Calculated properties

Calculations on a free-standing (001) film of 6 cation layers cut from monoclinic (P21/c) ZrO2 (2×1 cell, bare, doped with 1 Ce for Zr per 54 Å² cell, dopants in the outermost cation layer) with r2SCAN+rVV10 (remark: not checked against measurements) yield a doping energy per Ce atom, fluorite CeO2 source and m-ZrO2 sink of -0.305 eV per Ce and a dopant-induced shift in the vacuum-level step ΔE_vac (dopant side minus far side) of -0.53 eV.